Calculated properties

Task: estimate the PBE0-D3(BJ) on r2SCAN+rVV10 geometries result for the reaction S-S + H2 → S-H + H-S of one molecule with one S-S bond in a-GeS2 (at one 2.05 Å bond picked for a low transition state and as typical, with the attacked S bonded to 1 S and 1 Ge, and the leaving S to 1 S and 1 Ge at an angle of 100° to the bond) (remark: a learned potential made the glass).
Answer: computed electronic gap of the cell at k = 0 before the gas molecule enters 3.29 eV, computed Eg(Γ) of the cell in the reactant complex 3.22 eV, computed band gap Eg at Γ for the transition structure 3.06 eV and computed zone-centre energy gap of the cell at the product geometry 3.34 eV

Task: estimate the r2SCAN+rVV10 result for the reaction B-N + HBr → B-Br + H-N of one molecule with one B-N bond in a-BN (sp²) (single 1.44 Å bond picked for low TS energy, attacked B 3-fold coordinated by N, leaving N 3-fold coordinated by B with its other bonds at 106° and 112° to this one) (remark: the glass is a bond-switching model).
Answer: computed electronic gap of the cell at k = 0 before the gas molecule enters 2.40 eV

Task: estimate the PBE0-D3(BJ) on r2SCAN+rVV10 geometries result for the reaction Si-CH3 + H2S → Si-SH + CH4 of one molecule with one Si-CH3 bond in porous OSG (SiCOH) with CH3/Si = 2/3 (Si27C18O45H54 cell) (attack on Si bonded to 3 O and 1 C, cleaving one typical 1.84 Å bond to C that carries 3 H and 1 Si, at 110°, 111° and 111° to that bond) (remark: the glass is a bond-switching model).
Answer: computed electronic gap of the cell at k = 0 before the gas molecule enters 7.77 eV, computed Eg(Γ) of the cell in the reactant complex 6.63 eV, computed band gap Eg at Γ for the transition structure 5.68 eV and computed zone-centre energy gap of the cell at the product geometry 6.58 eV

Task: estimate the PBE0-D3(BJ) on r2SCAN+rVV10 geometries result for the reaction Si-O + HCl → Si-Cl + H-O of one molecule with one Si-O bond in a-Al2SiO5 (single representative site, bond length 1.59 Å, bond angle 143° at the leaving O, nearest neighbors 4 O for the attacked Si and 1 Si and 1 Al for the leaving O) (remark: a learned potential made the glass).
Answer: computed electronic gap of the cell at k = 0 before the gas molecule enters 6.47 eV